Q: What does GW (G0W0 from r2SCAN) give for Ga4SiO8 [C2/m, No. 12]?
A: The computed energy band gap is 5.54 eV.

Q: What does HSE06 give for GaSnAsO6 [P-31c, No. 163]?
A: The computed energy band gap is 3.13 eV.

Task: estimate the r2SCAN+rVV10 result for BiSbPo3 [R3m, No. 160].
Answer: computed energy band gap 0.00 eV

Q: What does HSE06 give for Rb2AuHCl6 [I4/mmm, No. 139]?
A: The computed energy band gap is 2.62 eV.

Task: estimate the r2SCAN+rVV10 result for TlPb2LaS4 [P2/m, No. 10].
Answer: computed energy band gap 0.93 eV

Task: estimate the HSE06 result for Cs3Sb2(NO3)3F6 [C2/c, No. 15].
Answer: computed energy band gap 4.68 eV

Q: What does r2SCAN+rVV10 give for Nb2PtSe2S4 [C2/m]?
A: The computed energy band gap is 0.00 eV.

Q: What does HSE06 give for CrO2 [Pnma, No. 62]?
A: The computed energy band gap is 0.85 eV.

Task: estimate the r2SCAN+rVV10 result for Fr2NaAlSb2 [Ibam].
Answer: computed energy band gap 1.40 eV

Q: What does HSE06 give for Na4Cd3(CO3)4(OH)2 [P2_1/c, No. 14]?
A: The computed energy band gap is 4.81 eV.

Q: What does HSE06 give for Dy5Mo2O12 [C2, No. 5] (remark: 4f levels left out)?
A: The computed energy band gap is 1.47 eV.

Task: estimate the r2SCAN+rVV10 result for CsCeScS5 [Cmcm, No. 63].
Answer: computed energy band gap 0.72 eV